First-principles data

| Crystal | Space group | Functional | Formation energy [eV per atom] |
|---|---|---|---|
| Br2 Xe1 | No. 65 | r²SCAN+rVV10 | 0.0 |
| Ba1 In1 Si2 Y3 | No. 59 | DFT (PBEsol) | -0.7 |
| Bi2 Fe1 O6 Pd1 | No. 14 | r²SCAN+U+rVV10 | -1.2 |
| L12 Pd3Sn | No. 221 | DFT (r2SCAN) | -0.5 |
| Ba3 C1 S1 | No. 160 | DFT (r2SCAN) | -1.0 |
| Hf1 P1 S6 Sb1 | No. 14 | r²SCAN+rVV10 | -0.8 |
| Ca7B2 | P4/mmm | DFT (r2SCAN) | -0.1 |
| B2 Be2 Pt1 | No. 41 | DFT (r2SCAN) | -0.2 |